Q: What does DFT-PBEsol give for an ordered alloy with Al substituting for 1 of 8 Ga atoms in GaAs in No. 216 (charge-neutral Ga7AlAs8 cell with F-43m symmetry, sheared on the (111) plane in the [11-2] direction, remaining stresses relaxed to zero)?
A: The true shear stress τ at γ = 1.4% is 0.48 GPa, the true shear stress τ at γ = 3.5% is 1.15 GPa, the true shear stress τ at γ = 7% is 2.17 GPa, the true shear stress τ at γ = 10.5% is 3.02 GPa, the true shear stress τ at γ = 14% is 3.73 GPa and the true shear stress τ at γ = 17.5% is 4.29 GPa.

Task: estimate the RPBE result for an ordered alloy with Al substituting for 1 of 8 In atoms in InP in No. 216 (charge-neutral In7AlP8 cell with F-43m symmetry, sheared on the (111) plane in the [11-2] direction, remaining stresses relaxed to zero).
Answer: true shear stress τ at γ = 21% 3.68 GPa, true shear stress τ at γ = 24.5% 4.00 GPa, true shear stress τ at γ = 28% 4.25 GPa, true shear stress τ at γ = 31.5% 4.43 GPa, true shear stress τ at γ = 35% 4.55 GPa and true shear stress τ at γ = 38.5% 4.56 GPa

Task: estimate the DFT-PBEsol result for Ru in P63/mmc (in shear on (11-22) along [-1-123], other stresses relaxed) (remark: past the first instability in r2SCAN).
Answer: true shear stress τ at γ = 10.5% 21.9 GPa, true shear stress τ at γ = 12.2% 24.0 GPa, true shear stress τ at γ = 14% 25.4 GPa, true shear stress τ at γ = 15.2% 25.6 GPa and true shear stress τ at γ = 17.5% 24.6 GPa

Task: estimate the RPBE result for TiO2 in No. 136 (rutile structure, shear on the (001) plane in the [010] direction, remaining stresses relaxed to zero) (remark: past the first instability in r2SCAN).
Answer: true shear stress τ at γ = 24.5% 25.6 GPa, true shear stress τ at γ = 28% 28.6 GPa, true shear stress τ at γ = 31.5% 31.1 GPa and true shear stress τ at γ = 35% 30.2 GPa

Q: What does DFT-PBEsol give for CdTe in No. 216 (under (110)[1-10] shear, all other stress components relaxed)?
A: The true shear stress τ at γ = 21% is 1.50 GPa, the true shear stress τ at γ = 24.5% is 1.65 GPa, the true shear stress τ at γ = 28% is 1.78 GPa, the true shear stress τ at γ = 31.5% is 1.89 GPa, the true shear stress τ at γ = 35% is 2.00 GPa and the true shear stress τ at γ = 38.5% is 2.12 GPa.

Task: estimate the RPBE result for TiSi2 in No. 180 (C40 phase, pure shear stress on the (0001) plane in the [-12-10] direction).
Answer: true shear stress τ at γ = 21% 13.1 GPa and true shear stress τ at γ = 24.5% 14.7 GPa

Task: estimate the DFT (r2SCAN) result for NiSi2 in No. 225 (fluorite, sheared on the (001) plane in the [110] direction, all other stresses relaxed to zero) (remark: past the peak, where the crystal may have given way; past the first instability in r2SCAN).
Answer: true shear stress τ at γ = 40.2% 11.6 GPa

Task: estimate the DFT-PBEsol result for Ru2Al3 in No. 139 (structure type Os2Al3, shear plane (010), shear direction [100], other σij = 0).
Answer: true shear stress τ at γ = 1.4% 1.87 GPa, true shear stress τ at γ = 3.5% 4.65 GPa, true shear stress τ at γ = 7% 9.05 GPa, true shear stress τ at γ = 10.5% 13.0 GPa, true shear stress τ at γ = 14% 16.4 GPa and true shear stress τ at γ = 17.5% 19.4 GPa

Q: What does rev-vdW-DF2 give for SnS2 in No. 164 (1T polytype, shear on the (0001) plane along [2-1-10], all other stress components relaxed) (remark: the indices depend on the axes' setting, which may be turned 180° about c from the usual one)?
A: The true shear stress τ at γ = 1.4% is 0.14 GPa, the true shear stress τ at γ = 3.5% is 0.32 GPa, the true shear stress τ at γ = 5.2% is 0.43 GPa, the true shear stress τ at γ = 6.1% is 0.47 GPa, the true shear stress τ at γ = 7% is 0.49 GPa and the true shear stress τ at γ = 8.2% is 0.50 GPa.

Q: What does RPBE give for TaN in No. 189 (ε phase, (01-10)[0001] shear, other stress components relaxed)?
A: The true shear stress τ at γ = 1.4% is 2.51 GPa, the true shear stress τ at γ = 3.5% is 6.23 GPa, the true shear stress τ at γ = 7% is 12.1 GPa, the true shear stress τ at γ = 10.5% is 17.4 GPa, the true shear stress τ at γ = 14% is 21.8 GPa and the true shear stress τ at γ = 17.5% is 25.1 GPa.

Task: estimate the DFT-PBEsol result for RuSi in No. 221 ((110)[001] shear at a constant hydrostatic pressure of 4 GPa, other stress components relaxed, stress and strain relative to the hydrostatic state) (remark: past the first instability in r2SCAN).
Answer: true shear stress τ at γ = 35% 18.4 GPa and true shear stress τ at γ = 38.5% 18.2 GPa

Q: What does DFT (r2SCAN) give for TaAl3 in I4/mmm (D022 structure, under a constant hydrostatic pressure of 4 GPa, in shear on (001) along [010], other stresses relaxed, stress and strain counted from the hydrostatic state) (remark: past the first instability in r2SCAN)?
A: The true shear stress τ at γ = 24.5% is 21.1 GPa, the true shear stress τ at γ = 28% is 21.8 GPa, the true shear stress τ at γ = 30% is 21.9 GPa, the true shear stress τ at γ = 31.5% is 21.9 GPa, the true shear stress τ at γ = 32.4% is 21.6 GPa and the true shear stress τ at γ = 33.2% is 20.6 GPa.

Q: What does DFT-PBEsol give for CdS in No. 186 (wurtzite-type, sheared along [1-100] on (0001) with the remaining stresses relaxed to zero)?
A: The true shear stress τ at γ = 21% is 2.52 GPa, the true shear stress τ at γ = 24.5% is 2.67 GPa, the true shear stress τ at γ = 28% is 2.71 GPa, the true shear stress τ at γ = 29.8% is 2.67 GPa and the true shear stress τ at γ = 31.5% is 2.60 GPa.

Task: estimate the DFT-PBEsol result for MoSi2 in P6222 (C40 structure, in shear on (0001) along [-12-10], other stresses relaxed) (remark: treated as a metal, though r2SCAN gives it a small gap).
Answer: true shear stress τ at γ = 19.2% 24.3 GPa and true shear stress τ at γ = 21% 23.7 GPa

Task: estimate the RPBE result for Nb in No. 229 (under (112)[11-1] shear, all other stress components relaxed) (remark: past the first instability in r2SCAN).
Answer: true shear stress τ at γ = 31.5% 11.9 GPa, true shear stress τ at γ = 35% 12.7 GPa, true shear stress τ at γ = 38.5% 13.2 GPa, true shear stress τ at γ = 42% 13.2 GPa, true shear stress τ at γ = 42.9% 13.2 GPa and true shear stress τ at γ = 43.8% 11.8 GPa

Q: What does RPBE give for VAl3 in No. 139 (D0₂₂, ideal shear in the (001)[010] system, relaxed (other stresses zero))?
A: The true shear stress τ at γ = 21% is 15.1 GPa.

Task: estimate the DFT-PBEsol result for ZnSe in F-43m (in shear on (111) along [11-2], other stresses relaxed).
Answer: true shear stress τ at γ = 1.4% 0.29 GPa, true shear stress τ at γ = 3.5% 0.73 GPa, true shear stress τ at γ = 7% 1.36 GPa, true shear stress τ at γ = 10.5% 1.91 GPa, true shear stress τ at γ = 14% 2.37 GPa and true shear stress τ at γ = 17.5% 2.75 GPa

Task: estimate the DFT (r2SCAN) result for CoSi in P213 (B20 structure, in shear on (001) along [100], other stresses relaxed).
Answer: true shear stress τ at γ = 18.6% 18.8 GPa, true shear stress τ at γ = 19.2% 18.7 GPa, true shear stress τ at γ = 20.1% 18.5 GPa and true shear stress τ at γ = 21% 17.4 GPa

Q: What does RPBE give for LiF in Fm-3m (in shear on (110) along [1-10], other stresses relaxed) (remark: past the first instability in r2SCAN)?
A: The true shear stress τ at γ = 28% is 2.89 GPa.

Task: estimate the DFT (r2SCAN) result for KTaO3 in Pm-3m (cubic perovskite structure, in shear on (001) along [110], other stresses relaxed) (remark: past the first instability in r2SCAN).
Answer: true shear stress τ at γ = 28% 31.1 GPa, true shear stress τ at γ = 31.5% 34.5 GPa, true shear stress τ at γ = 35% 37.4 GPa, true shear stress τ at γ = 38.5% 39.1 GPa, true shear stress τ at γ = 42% 39.7 GPa and true shear stress τ at γ = 45.5% 39.1 GPa

Q: What does DFT (r2SCAN) give for IrO2 in No. 136 (rutile structure, shear on the (001) plane in the [010] direction, remaining stresses relaxed to zero) (remark: run without spin, though a magnetic state lies lower at the highest stress)?
A: The true shear stress τ at γ = 21% is 24.7 GPa, the true shear stress τ at γ = 24.5% is 28.9 GPa, the true shear stress τ at γ = 28% is 33.0 GPa, the true shear stress τ at γ = 31.5% is 36.7 GPa, the true shear stress τ at γ = 35% is 38.7 GPa and the true shear stress τ at γ = 35.9% is 38.6 GPa.

Q: What does DFT-PBEsol give for Co in P63/mmc (in shear on (10-10) along [0001], other stresses relaxed)?
A: The true shear stress τ at γ = 10.9% is 8.15 GPa, the true shear stress τ at γ = 11.4% is 7.80 GPa, the true shear stress τ at γ = 12.2% is 6.77 GPa and the true shear stress τ at γ = 14% is 4.02 GPa.

Task: estimate the DFT (r2SCAN) result for Mo5Si3 in I4/mcm (W5Si3-type structure, in shear on (110) along [001], other stresses relaxed).
Answer: true shear stress τ at γ = 1.4% 1.61 GPa, true shear stress τ at γ = 3.5% 3.99 GPa, true shear stress τ at γ = 7% 7.75 GPa, true shear stress τ at γ = 10.5% 11.1 GPa, true shear stress τ at γ = 14% 14.0 GPa and true shear stress τ at γ = 17.5% 16.3 GPa

Task: estimate the RPBE result for BeSe in F-43m (in shear on (111) along [-1-12], other stresses relaxed).
Answer: true shear stress τ at γ = 21% 10.5 GPa, true shear stress τ at γ = 24.5% 11.9 GPa, true shear stress τ at γ = 28% 12.7 GPa and true shear stress τ at γ = 29.8% 12.7 GPa

Task: estimate the DFT (r2SCAN) result for Pd2Si in No. 189 (structure type Fe2P, shear plane (11-20), shear direction [0001], other σij = 0).
Answer: true shear stress τ at γ = 14% 11.5 GPa, true shear stress τ at γ = 15.1% 11.8 GPa, true shear stress τ at γ = 15.8% 11.8 GPa, true shear stress τ at γ = 16.2% 11.5 GPa, true shear stress τ at γ = 16.6% 10.7 GPa and true shear stress τ at γ = 17.5% 10.0 GPa

Task: estimate the DFT-PBEsol result for AlAs in No. 216 ((111)[11-2] shear at a constant hydrostatic pressure of 8 GPa, other stress components relaxed, stress and strain relative to the hydrostatic state).
Answer: true shear stress τ at γ = 1.4% 0.42 GPa, true shear stress τ at γ = 3.5% 0.96 GPa, true shear stress τ at γ = 7% 1.73 GPa, true shear stress τ at γ = 10.5% 2.34 GPa, true shear stress τ at γ = 14% 2.78 GPa and true shear stress τ at γ = 17.5% 3.08 GPa